{"formula": "AP-stacked bilayer HfS2 along the sliding path from AbC AcB to AbC BaC", "case": "compressive normal stress of 8 GPa across the layers, letters run bottom to top, capital letters denote anions", "xc": "rev-vdW-DF2", "remark": "not checked against measurements; sensitive to the choice of valence shells", "shear DW energy (FK model) [eV/nm]": 1.408, "tensile domain wall energy (Frenkel-Kontorova model) [eV/nm]": 2.188, "width of a tensile stacking boundary according to the Frenkel-Kontorova model [nm]": 3.45}
{"formula": "AP-stacked bilayer SnSe2 along the sliding path from AbC AcB to AbC BaC", "case": "compressive normal stress of 4 GPa across the layers, letters run bottom to top, capital letters denote anions", "xc": "rev-vdW-DF2", "remark": "not checked against measurements; sensitive to the choice of valence shells", "shear DW energy (FK model) [eV/nm]": 1.279, "tensile domain wall energy (Frenkel-Kontorova model) [eV/nm]": 2.071, "width of a tensile stacking boundary according to the Frenkel-Kontorova model [nm]": 2.94}
{"formula": "R-type 2L-MoS2 in a sliding-induced stacking transition from AbA BcB to AbA CaC", "case": "under -4% biaxial strain, stacking listed bottom to top, anions in uppercase", "xc": "rev-vdW-DF2", "remark": "not checked against measurements; sensitive to the choice of valence shells", "shear DW energy (FK model) [eV/nm]": 1.025, "tensile domain wall energy (Frenkel-Kontorova model) [eV/nm]": 1.637, "width of a tensile stacking boundary according to the Frenkel-Kontorova model [nm]": 7.24}
{"formula": "α-In2Se3/α-In2Se3 bilayer (top layer fourfold side up, bottom layer fourfold side down) undergoing interlayer translation from AbBcA BaCcB to AbBcA CbAaC", "case": "compressive normal stress of 0.5 GPa across the layers, letters run bottom to top, capital letters denote anions", "xc": "optB86b-vdW", "remark": "not checked against measurements; a layer's own planes slip at some shifts, so it may keep its form only by symmetry; sensitive to the choice of valence shells", "shear DW energy (FK model) [eV/nm]": 0.754, "tensile domain wall energy (Frenkel-Kontorova model) [eV/nm]": 1.372, "width of a tensile stacking boundary according to the Frenkel-Kontorova model [nm]": 5.18}
{"formula": "R-type 2L-MoSe2 in a sliding-induced stacking transition from AbA BcB to AbA CaC", "case": "under -1% biaxial strain, stacking listed bottom to top, anions in uppercase", "xc": "DFT-LDA", "remark": "not checked against measurements", "shear DW energy (FK model) [eV/nm]": 1.062, "tensile domain wall energy (Frenkel-Kontorova model) [eV/nm]": 1.683, "width of a tensile stacking boundary according to the Frenkel-Kontorova model [nm]": 5.78}
{"formula": "R-type 2L-WSe2 in a sliding-induced stacking transition from AbA BcB to AbA CaC", "case": "compressive normal stress of 4 GPa across the layers, letters run bottom to top, capital letters denote anions", "xc": "optB86b-vdW", "remark": "not checked against measurements; sensitive to the choice of valence shells", "shear DW energy (FK model) [eV/nm]": 1.500, "tensile domain wall energy (Frenkel-Kontorova model) [eV/nm]": 2.344, "width of a tensile stacking boundary according to the Frenkel-Kontorova model [nm]": 4.03}
{"formula": "AP-stacked bilayer PtS2 along the sliding path from AbC AcB to AbC BaC", "case": "compressive normal stress of 4 GPa across the layers, letters run bottom to top, capital letters denote anions", "xc": "r2SCAN+rVV10", "remark": "not checked against measurements", "shear DW energy (FK model) [eV/nm]": 1.405, "tensile domain wall energy (Frenkel-Kontorova model) [eV/nm]": 2.337, "width of a tensile stacking boundary according to the Frenkel-Kontorova model [nm]": 3.53}
{"formula": "parallel bilayer InSe sliding from the AbbA BccB to the AbbA CaaC configuration", "case": "under -4% biaxial strain, stacking listed bottom to top, anions in uppercase", "xc": "rev-vdW-DF2", "remark": "not checked against measurements; sensitive to the choice of valence shells", "shear DW energy (FK model) [eV/nm]": 0.601, "tensile domain wall energy (Frenkel-Kontorova model) [eV/nm]": 1.045, "width of a tensile stacking boundary according to the Frenkel-Kontorova model [nm]": 6.64}